Pt3Sb (I4/mmm): theory against experiment

Lattice constant a
- calculated, GGA-PBE: 3.987 Å
- expt.: 3.94 Å (D023)

Lattice constant c
- calculated, GGA-PBE: 17.32 Å
- expt.: 16.96 Å (D023)